## gas-phase EI fragmentation MnO₂F + e⁻ → [MnO₂]⁺ + F + 2e⁻
CCSD(T)//ωB97X-D3(BJ) results
remark: not checked against measurements; some of this molecule's thresholds have a large triples correction; a ground state's spin is unsure; spin-contaminated
minimum energy thermochemically required for the reaction at 0 K: 14.62 eV

## gas-phase reaction e + SiH₂FBr → SiH₂F + Br⁺ + 2e
ωB97M-V//ωB97X-D3(BJ) results
remark: not checked against measurements
minimum energy thermochemically required for the reaction at 0 K: 15.83 eV

## O₂CH⁻ formation from Fe(O₂CH)₂ by gas-phase DEA with loss of neutral Fe(O₂CH)
r²SCAN-D4//ωB97X-D3(BJ) results
remark: not checked against measurements; a ground state's spin is unsure
minimum energy thermochemically required for the reaction at 0 K: 1.41 eV

## the gas-phase ion-pair formation e⁻ + C2F5I → CF2ICF2⁺ + F⁻ + e⁻, parent molecule: pentafluoroiodoethane
CCSD(T)//ωB97X-D3(BJ) results
remark: not checked against measurements
minimum energy thermochemically required for the reaction at 0 K: 10.45 eV

## gas-phase ion-pair formation e⁻ + MgH(NMe2) → MgH⁺ + NMe2⁻ + e⁻
r²SCAN-D4//ωB97X-D3(BJ) results
remark: not checked against measurements
minimum energy thermochemically required for the reaction at 0 K: 9.31 eV

## gas-phase dissociative electron attachment e⁻ + TiCpBr3 → TiBr3⁻ + Cp
r²SCAN-D4//ωB97X-D3(BJ) results
remark: not checked against measurements
minimum energy thermochemically required for the reaction at 0 K: 1.19 eV

## gas-phase dissociative ionization e⁻ + SiF2(NHMe) → SiF2 + NHMe⁺ (rearranged) + 2 e⁻
PBE0-D3(BJ)//ωB97X-D3(BJ) results
remark: not checked against measurements
minimum energy thermochemically required for the reaction at 0 K: 8.46 eV

## gas-phase ion-pair dissociation e⁻ + InH₂F → InHF⁺ + H⁻ + e⁻
B2GP-PLYP-D3(BJ)//ωB97X-D3(BJ) results
remark: not checked against measurements
minimum energy thermochemically required for the reaction at 0 K: 10.03 eV

## In(O₂CH)⁻ + O₂CH channel of dissociative attachment to In(O₂CH)₂ in the gas phase
PBE0-D3(BJ)//ωB97X-D3(BJ) results
remark: not checked against measurements
minimum energy thermochemically required for the reaction at 0 K: 1.69 eV

## Rh(CO)₄⁻ + SiH₃ channel of dissociative attachment to Rh(SiH₃)(CO)₄ in the gas phase
PBE0-D3(BJ)//ωB97X-D3(BJ) results
remark: not checked against measurements
minimum energy thermochemically required for the reaction at 0 K: -0.11 eV

## electron ionization of gaseous Hf(SH)₂ with neutral loss of Hf(SH) to leave SH⁺ and 2 free electrons
r²SCAN-D4//ωB97X-D3(BJ) results
remark: not checked against measurements
minimum energy thermochemically required for the reaction at 0 K: 14.51 eV

## gas-phase EI fragmentation FeOCl₂ + e⁻ → [FeOCl]⁺ + Cl + 2e⁻
ωB97M-V//ωB97X-D3(BJ) results
remark: not checked against measurements
minimum energy thermochemically required for the reaction at 0 K: 12.69 eV